Q: What does LDA give for monoclinic titanium cobalt nickel silicide (Ti4CoNi3Si4) in Pm (uniaxial [010] strain of -4.5%)?
A: The electronic density of states near the Fermi level (within about 0.4 eV) is 0.626 states/eV per atom.

Q: What does HSE06 give for orthorhombic Hf-Co-Cu-Au compound Hf6Co4Cu5Au in Amm2 (uniaxial [001] strain of -2.4%)?
A: The electronic density of states near the Fermi level (within about 0.4 eV) is 0.432 states/eV per atom, the E_strain is 4.921 meV/atom and the uniaxial stress (+ tensile, − compressive) is -4.005 GPa.

Task: estimate the HSE06 result for monoclinic La-Cu-Ag compound La8Cu2Ag in C2/m.
Answer: electronic density of states near the Fermi level (within about 0.4 eV) 0.805 states/eV per atom

Task: estimate the r2SCAN result for tetragonal Fe-Pd compound FePd8 in I4/mmm (↑↓↑↓ spin stacking of (110) planes).
Answer: electronic density of states near the Fermi level (within about 0.4 eV) 1.019 states/eV per atom, maximum spin magnetic moment on a single atom 3.576 Bohr magnetons and energy relative to the ferromagnetically initialized state 119.7 meV per Fe atom